Simulation summary

transition-state theory on rev-vdW-DF2//r2SCAN+rVV10 (no better than guessing on published processes) gives the initial uptake of GeH4 with no inhibitor on Si0.5Ge0.5(100)-(2×1), with one Cl on each dimer atom versus amorphous SiO2 with 4.1 OH per nm² (under 10 Pa of precursor) (remark: this method missed its lab check on sticking probabilities; first steps on ideal surfaces, not a film's selectivity; one patch of a glass that a learned potential made; the limits are for a further step that takes 1 s or no time; the reference surface relaxed to a lower form; the slab has a lower form; this approach missed its lab check on selectivity) a lower limit of log10 of the uptake rate on Cl-terminated SiGe over that on SiO2 (400 °C) of -6.3, a lower limit of log10 of the uptake rate on Cl-terminated SiGe over that on SiO2 (500 °C) of -7.3, a lower limit of log10 of the uptake rate on Cl-terminated SiGe over that on SiO2 (600 °C) of -8.0, a upper limit of log10 of the uptake rate on Cl-terminated SiGe over that on SiO2 (400 °C) of 1.7, a upper limit of log10 of the uptake rate on Cl-terminated SiGe over that on SiO2 (500 °C) of 1.5 and a upper limit of log10 of the uptake rate on Cl-terminated SiGe over that on SiO2 (600 °C) of 1.4.